DFT results

## non-crystalline SiO₂ with 4.1 surface OH per nm², reaction O-Si(OMe)3* + H2O → O-Si(OH)(OMe)2* + MeOH (co-reactant's ligand exchange; following O-H* + Si(OMe)4 → O-Si(OMe)3* + MeOH; the grafted Si is bonded to one O of the surface), 1.45 nm² simulation cell
r2SCAN+rVV10 results
remark: one patch of a glass that a learned potential made
ZPE contribution to the surface reaction barrier Ea, referenced to the adsorbed reactant: -0.07 eV
ZPE contribution to the saddle-point energy relative to the separated reactants: 0.03 eV
ZPE correction to the adsorption energy of the unreacted adsorbed state: 0.10 eV
change in the reaction energy on including ZPE, for separated reactants going to separated products: 0.05 eV

## pristine (110) facet of rutile-phase GeO₂, etch step CHF3(g) → CHF2 (on 1 O) + F (on 1 Ge) (CHF3 breaking its C-F bond), lateral cell size: 1.07 nm²
r2SCAN+rVV10 results
remark: sensitive to the slab's thickness
zero-point contribution to the activation barrier measured from the adsorbed reactant: -0.07 eV
vibrational zero-point correction to the saddle-point energy relative to the infinitely separated reactants: -0.04 eV
zero-point energy correction to the adsorption energy prior to reaction: 0.03 eV
zero-point energy difference, product minus isolated reactants: 0.04 eV

## amorphous Si2N2O with 1.7 NH2, 3.4 OH and 3.4 NH per nm², etch step (*NH)2(*O)SiF + H2O(g) → (*NH)2SiF(OH) + *OH (H2O breaking the Si-O back bond), at the Si that starts bonded to F at 1.59, O at 1.64, N at 1.69 and N at 1.71 Å, whose 1.64 Å bond breaks, 1.18 nm² cell
r2SCAN+rVV10 results
remark: one patch of a glass that a learned potential made; one site of one small amorphous model; the surface is metastable, as it has a lower form
zero-point contribution to the activation barrier measured from the adsorbed reactant: -0.13 eV
vibrational zero-point correction to the saddle-point energy relative to the infinitely separated reactants: -0.01 eV
zero-point energy correction to the adsorption energy prior to reaction: 0.12 eV

## hydroxylated β-Ga2O3(010), with 5.8 terminal OH and 5.8 bridging OH per nm², reaction OH* + H2O2 → OOH* + H2O (surface group's replacement), 1.37 nm² cell
r2SCAN+rVV10 results
ZPE contribution to the surface reaction barrier Ea, referenced to the adsorbed reactant: -0.09 eV
ZPE contribution to the saddle-point energy relative to the separated reactants: -0.02 eV
ZPE correction to the adsorption energy of the unreacted adsorbed state: 0.07 eV
change in the reaction energy on including ZPE, for separated reactants going to separated products: -0.04 eV

## clean In₂O₃(111) slab with the bixbyite structure, ligand transfer O* + TaF5 → O-TaF4* + F*, which hands F to a top In atom (originally bonded to 5 O), in-plane supercell area: 1.78 nm2
r2SCAN+rVV10 results
zero-point energy contribution to the activation energy from the adsorbed state: -0.01 eV
change in zero-point energy from the separated reactants to the transition state: 0.01 eV
ZPE correction to the adsorption energy before reaction: 0.02 eV

## clean GaAs(110) surface, etch step CH3Cl(g) → CH3 (on 1 As) + Cl (on 1 Ga) (CH3Cl breaking its C-Cl bond), lateral cell size: 1.35 nm²
r2SCAN+rVV10 results
zero-point contribution to the activation barrier measured from the adsorbed reactant: -0.02 eV
vibrational zero-point correction to the saddle-point energy relative to the infinitely separated reactants: 0.00 eV
zero-point energy correction to the adsorption energy prior to reaction: 0.02 eV
zero-point energy difference, product minus isolated reactants: 0.00 eV

## TiN(111) surface with every next-layer N site occupied by NH, reaction N-H* + SiH3(NiPr2) → N-SiH3* + HNiPr2 (first ligand exchange), 0.93 nm² simulation cell
r2SCAN+rVV10 results
ZPE contribution to the surface reaction barrier Ea, referenced to the adsorbed reactant: 0.01 eV
ZPE contribution to the saddle-point energy relative to the separated reactants: 0.01 eV
ZPE correction to the adsorption energy of the unreacted adsorbed state: 0.00 eV
change in the reaction energy on including ZPE, for separated reactants going to separated products: 0.05 eV

## clean InN(000-1)-2×2 with In adatoms, reaction N2H4(g) → NH2* + NH2* (dissociative adsorption; NH2 goes to the In adatom and NH2 to the N rest atom) at an adatom and the nearest rest atom (bare In and bare N), 1.30 nm² cell
r2SCAN+rVV10 results
ZPE contribution to the surface reaction barrier Ea, referenced to the adsorbed reactant: -0.13 eV
ZPE contribution to the saddle-point energy relative to the separated reactants: -0.05 eV
ZPE correction to the adsorption energy of the unreacted adsorbed state: 0.07 eV
zero-point vibrational contribution to the energy of reaction, with the separated reactants as the zero of energy and the product as the final state: -0.02 eV

## otherwise H-covered Ge(110), reaction F* + H* → HF(g) (recombinative desorption) at two bonded surface atoms (Ge-F and Sn-H), 1.36 nm² cell
r2SCAN+rVV10 results
ZPE correction to the barrier: -0.07 eV
ΔZPE of reaction (to separated products): 0.01 eV

## LaF₃ (0001), ligand transfer F* + SiI4 → I* + SiFI3, which hands I to a top La atom (originally bonded to 9 F), in-plane supercell area: 1.33 nm2
r2SCAN+rVV10 results
remark: other bonds change too
zero-point energy contribution to the activation energy from the adsorbed state: -0.01 eV
change in zero-point energy from the separated reactants to the transition state: 0.00 eV
zero-point correction to ΔEr, non-interacting reactants to non-interacting products: 0.02 eV

## hydroxylated α-phase Al₂O₃(0001) at 15.3 bridging OH per nm², reaction O-H* + O-Ta(OH)4* → (O)2Ta(OH)3* + H2O (condensation; following O-H* + TaCl5 → O-TaCl4* + HCl and then O-TaCl4* + H2O → O-TaCl3(OH)* + HCl and then O-TaCl3(OH)* + H2O → O-TaCl2(OH)2* + HCl and then O-TaCl2(OH)2* + H2O → O-TaCl(OH)3* + HCl and then O-TaCl(OH)3* + H2O → O-Ta(OH)4* + HCl; the grafted Ta is bonded to one O and two OH of the surface), computational cell spanning 1.37 nm^2
r2SCAN+rVV10 results
zero-point energy correction to the activation energy: -0.10 eV
ΔZPE of the reaction to the separated products: -0.13 eV

## amorphous InGaZnO4 with 6.9 OH per nm², reaction O-H* + Si2H6 → O-SiH3* + SiH4 (first ligand exchange), 1.16 nm² cell
r2SCAN+rVV10 results
remark: one patch of a glass that a learned potential made
zero-point vibrational energy (ZPVE) correction to the barrier from the adsorbed state: -0.06 eV
ΔE_ZPE of the TS, referenced to infinitely separated reactants: -0.02 eV
ZPE correction to the pre-reaction adsorption energy: 0.05 eV
reaction zero-point energy change ΔZPE (infinitely separated reactants to infinitely separated products): -0.05 eV